Computed values

At the optB88-vdW//rev-vdW-DF2 level, SiClI₂* → SiClI* + I* on the Si/Ti-terminated C54-TiSi₂(131) surface (lattice parameters a < b < c) (remark: not checked against measurements) shows an energy of reaction with all species adsorbed separately of -1.11 eV.
At the r²SCAN+rVV10 level, the reaction [C2H3O2]* + HfCl4 → Cl* + [C2H3O2]HfCl3 at a full inhibitor layer of acetic acid (bound by AcOH + OH* → C2H3O2* + H2O; 3.4 per nm²) on amorphous SiO₂ with 4.1 OH/nm² (in-plane cell area 1.45 nm²) (remark: not checked against measurements; one patch of a glass that a learned potential made; the separated products may be too high; the slab has a lower form) shows a ΔE_r for non-interacting reactants going to non-interacting products of 0.09 eV.
According to rev-vdW-DF2, the reaction CH3C(C)CHC(CH3)CHO* → CH3C(C)CHC(CH3)CO* + H* on Ru(0001) (remark: not checked against measurements) has an energy of reaction with all species adsorbed separately of -0.69 eV.
At the optB88-vdW//rev-vdW-DF2 level, MoF₂* → MoF* + F* on Mo(110) precovered with 6.2 O/nm² (slab cell with a surface area of 1.12 nm²) (remark: this method puts whole depositions too far uphill; the layer rearranges into a higher form than its reference, and a lower one may exist) shows an energy of reaction with all species adsorbed separately of 0.03 eV.
At the rev-vdW-DF2 level, the surface reaction HCOO_ads → CO₂_ads + H_ads on single-crystal Rh(111) (remark: not checked against measurements) shows an energy of reaction with all species adsorbed separately of 0.16 eV.
At the r²SCAN+rVV10//rev-vdW-DF2 level, the elementary step cyclo[C(CH₂CH₃)(SiI)CHCHCHCH]* → C5H4Et* + SiI* on δ-Ni₂Si(100) (Ni termination, cell axes b < a < c) (remark: not checked against measurements; a bond is so stretched that an adsorbate may be little more than its pieces) shows an energy of reaction with all species adsorbed separately of -0.41 eV.
At the rev-vdW-DF2//r²SCAN+rVV10 level, the reaction HfCp(NMe2)3 → C11H22HfN3* + H* (by C-H scission; HfCp(NMe2)3 = (cyclopentadienyl)tris(dimethylamido)hafnium) at a full inhibitor layer of hexafluoroacetylacetone (enol) (bound by Hhfac → C5HO2F6* + ½ H2; 2.0 per nm²) on clean (110) facet of W (in-plane cell area 1.48 nm²) (remark: not checked against measurements; a product has no bond to the surface, and might desorb) shows a reaction energy with the products still adsorbed, referenced to the separated reactants of -1.33 eV.
According to RPBE//r²SCAN+rVV10, the reaction SiMe3(NMe2) → SiMe3* + NMe2* (dissociative adsorption) on TiN(100) clean surface (in-plane supercell area 1.16 nm²) (remark: not checked against measurements) has a reaction energy relative to the separated reactants of 1.78 eV and a reaction energy at the most stable site found, from separated reactants to product of 1.11 eV.